We ran HSE06+D3(BJ)//r²SCAN+rVV10 on a 2-atom Mg cluster on bare Si(100), with buckled dimers (p(2×2)) (unreacted with the surface) (remark: the same calculation in r2SCAN+rVV10 missed its lab check) and found that its energy of the heaped or upright form less the flat-lying form is 1.50 eV.

We ran HSE06+D3(BJ)//r²SCAN+rVV10 on Zn_2/GaN(10-10) (clean surface) (before reaction with the surface) (remark: the same calculation in r2SCAN+rVV10 missed its lab check) and found that its energy of the heaped or upright form less the flat-lying form is 0.49 eV.

When a 3-atom Re cluster on bare ZrN(100) (unreacted with the surface) is calculated with r²SCAN+rVV10 (remark: this method missed its lab check; the program warned about an electronic state), the energy of the heaped or upright form less the flat-lying form is 0.85 eV.

We ran r²SCAN+rVV10 on a cluster of 6 Sb atoms on the clean β-Si3N4(0001) surface (before reaction with the surface) (remark: this method missed its lab check; a larger cell may hold a lower, longer shape; the surface is metastable, as it has a lower form; the flat form isn't level) and found that its energy of the heaped or upright form less the flat-lying form is 0.21 eV.